Within rev-vdW-DF2, Ir(MeCp)(chd) adsorbed on Ir(111) precovered with 5.6 NH per nm² (1.61 nm² cell, chd: 1,3-cyclohexadiene) (remark: the layer has a lower arrangement that the search missed; the search may have missed a lower arrangement of the layer) is found to have a longest Ir–C bond in the adsorbed species of 2.27 Å and a longest intra-adsorbate C-C bond length of 1.54 Å.
adsorbed Ir(CH3NC(CH3)NCH2)(CO)2 on the aluminum/iridium-terminated (110) surface of IrAl was studied in rev-vdW-DF2, where its longest Ir–C bond in the adsorbed species equals 2.06 Å and its length of the C–O bond in the adsorbed state equals 1.19 Å.